Task: estimate the DFT (r2SCAN) result for a neutral Zn vacancy (V_Zn) in YZr2Zn (space group P4mm) (32-atom cell).
Answer: density of states N(E) averaged over approximately EF ± 0.4 eV 1.043 states/eV per atom

Task: estimate the DFT (r2SCAN) result for a Mg substitutional on Bi (Mg_Bi) in CoBiAsO5 (space group P-1) (1 in 4).
Answer: M_tot per cell 13 Bohr magnetons and maximum atom-resolved spin moment 2.800 Bohr magnetons

Q: What does DFT (r2SCAN) give for SrCa2Zn8Ga (space group R-3m)?
A: The density of states N(E) averaged over approximately EF ± 0.4 eV is 0.382 states/eV per atom, the highest zone-center phonon frequency of the computed cell is 208.3 1/cm and the ΔE_mix vs. R-3m SrCa2Zn9 and R-3m SrCa2Ga9 is -16.80 meV/atom.

Task: estimate the DFT (r2SCAN) result for the (11-20) surface of SrNiCuSi (space group R3m) (8.1 Å film).
Answer: work function φ 3.36 eV